1. KHfTe2 (R3m): HISS calculated band gap 0.00 eV